First-principles data

rhombohedral BaBiO3 [R-3], -3% uniaxial strain along [0001] by r²SCAN => energy relative to the unstrained cell 6.698 meV/atom, uniaxial stress, positive in tension -4.135 GPa
Ir2Mo5Ti [P-4m2], +1.5% uniaxial strain parallel to [100] by MACE-MPA-0 (machine-learned potential) => energy relative to the unstrained cell 2.790 meV/atom, uniaxial stress, positive in tension 3.928 GPa
InGa3PSb3 [Amm2], -3% biaxial strain in the (100) plane by GGA-PBEsol => energy relative to the unstrained cell 17.60 meV/atom, mean in-plane stress, positive in tension -3.422 GPa
normal spinel magnesium aluminate, +1.5% uniaxial strain parallel to [111] by MACE-MPA-0 (machine-learned potential) => energy relative to the unstrained cell 2.265 meV/atom, uniaxial stress, positive in tension 4.983 GPa
GaIn4N5 [I4/m], under uniaxial strain of +1.6% in the [100] direction, other dimensions fixed by MACE-MPA-0 (machine-learned potential) => energy relative to the unstrained cell 2.630 meV/atom, uniaxial stress, positive in tension 4.139 GPa
cesium diuranate [C2/m], biaxial ε∥ = +1.5%, (001) plane by vdW-DF2 => energy relative to the unstrained cell 4.617 meV/atom, mean in-plane stress, positive in tension 2.357 GPa
Ga5In2P7 [R3m], +1.5% uniaxial strain parallel to [0001] by PET-OMAD-S (machine-learned potential) => energy relative to the unstrained cell 1.910 meV/atom, uniaxial stress, positive in tension 1.919 GPa
Fe5PtPdNi [Amm2], -0.5% biaxial strain in the (001) plane by MACE-MPA-0 (machine-learned potential) => energy relative to the unstrained cell 0.263 meV/atom, mean in-plane stress, positive in tension -0.678 GPa
NbLuSe4 [C2/c], biaxially strained by +1% in the (001) plane, cell otherwise fixed by PET-OMat-S (machine-learned potential) => energy relative to the unstrained cell 1.666 meV/atom, mean in-plane stress, positive in tension 1.074 GPa
scheelite-type calcium molybdate, [110]–[001] shear strain: +4.5% by r²SCAN => energy relative to the unstrained cell 3.096 meV/atom, shear stress 1.668 GPa
Sc5SiTe4 [I4/m], +3% biaxial strain in the (001) plane by PET-OMAD-S (machine-learned potential) => energy relative to the unstrained cell 20.59 meV/atom, mean in-plane stress, positive in tension 4.239 GPa
CdPb2Br6 [P-31m], -0.5% uniaxial strain parallel to [11-20] by rev-vdW-DF2 => energy relative to the unstrained cell 0.092 meV/atom, uniaxial stress, positive in tension -0.120 GPa